{"formula": "half-Heusler ScPtSb", "sg": "F-43m", "xc": "r2SCAN", "rms displacement along one axis at 0 K (Sc) [Å]": 0.042, "rms displacement along one axis at 0 K (Pt) [Å]": 0.031, "rms displacement along one axis at 0 K (Sb) [Å]": 0.033}
{"formula": "AgRhS2", "sg": "P2_1/m", "xc": "r2SCAN", "rms displacement along one axis at 0 K (Ag) [Å]": 0.054, "rms displacement along one axis at 0 K (Rh) [Å]": 0.032, "rms displacement along one axis at 0 K (S) [Å]": 0.044}
{"formula": "La4Si2O7S3", "sg": "I4_1/amd", "xc": "r2SCAN", "rms displacement along one axis at 0 K (La) [Å]": 0.034, "rms displacement along one axis at 0 K (Si) [Å]": 0.041, "rms displacement along one axis at 0 K (O) [Å]": 0.057, "rms displacement along one axis at 0 K (S) [Å]": 0.056}
{"formula": "K2LaBiTe4", "sg": "P2/m", "xc": "r2SCAN+rVV10", "rms displacement along one axis at 0 K (K) [Å]": 0.065, "rms displacement along one axis at 0 K (La) [Å]": 0.040, "rms displacement along one axis at 0 K (Bi) [Å]": 0.040, "rms displacement along one axis at 0 K (Te) [Å]": 0.042}
{"formula": "andalusite (Al2SiO5)", "xc": "r2SCAN", "rms displacement along one axis at 0 K (Al) [Å]": 0.043, "rms displacement along one axis at 0 K (Si) [Å]": 0.038, "rms displacement along one axis at 0 K (O) [Å]": 0.051}
{"formula": "ThSnI6", "sg": "P-31c", "xc": "r2SCAN+rVV10", "rms displacement along one axis at 0 K (Th) [Å]": 0.037, "rms displacement along one axis at 0 K (Sn) [Å]": 0.050, "rms displacement along one axis at 0 K (I) [Å]": 0.052}
{"formula": "Cs4Zn3F10", "sg": "Cmce", "xc": "r2SCAN", "rms displacement along one axis at 0 K (Cs) [Å]": 0.046, "rms displacement along one axis at 0 K (Zn) [Å]": 0.045, "rms displacement along one axis at 0 K (F) [Å]": 0.071}
{"formula": "CaGaIrO6", "sg": "P-31c", "xc": "r2SCAN", "rms displacement along one axis at 0 K (Ca) [Å]": 0.050, "rms displacement along one axis at 0 K (Ga) [Å]": 0.042, "rms displacement along one axis at 0 K (Ir) [Å]": 0.029, "rms displacement along one axis at 0 K (O) [Å]": 0.058}
{"formula": "fluorite CaF2", "xc": "r2SCAN", "rms displacement along one axis at 0 K (Ca) [Å]": 0.046, "rms displacement along one axis at 0 K (F) [Å]": 0.061}
{"formula": "delafossite SmCuO2", "xc": "r2SCAN", "rms displacement along one axis at 0 K (Sm) [Å]": 0.036, "rms displacement along one axis at 0 K (Cu) [Å]": 0.050, "rms displacement along one axis at 0 K (O) [Å]": 0.056}
{"formula": "Ag2SnCl6", "sg": "R-3", "xc": "r2SCAN+rVV10", "rms displacement along one axis at 0 K (Ag) [Å]": 0.060, "rms displacement along one axis at 0 K (Sn) [Å]": 0.041, "rms displacement along one axis at 0 K (Cl) [Å]": 0.061}
{"formula": "CaMnTi2O6", "sg": "P42mc", "xc": "r2SCAN+U", "rms displacement along one axis at 0 K (Ca) [Å]": 0.049, "rms displacement along one axis at 0 K (Mn) [Å]": 0.046, "rms displacement along one axis at 0 K (Ti) [Å]": 0.039, "rms displacement along one axis at 0 K (O) [Å]": 0.055}